AuCoO2 (space group P63/mmc), neutral Co-on-Au antisite, 32-atom cell, from the pure elements by DFT-r2SCAN (remark: doubtful: the run may have ended in a false, metastable or unconverged electronic or spin state) → formation energy 0.21 eV
Sc6Rh5Ge (space group Immm), (001) surface, 6.8 Å film by DFT-r2SCAN → work function 3.93 eV
Cu2Zr2GeSiSb2 (space group P-4m2, #115), neutral copper on the zirconium site (CuZr), periodic cell with 32 atoms by r2SCAN+SOC → density of states within about 0.4 eV of the Fermi level 0.294 states/eV per atom
RhMgSb(110) surface (space group F-43m, #216), t_film = 8.7 Å by HISS → computed band gap 0.00 eV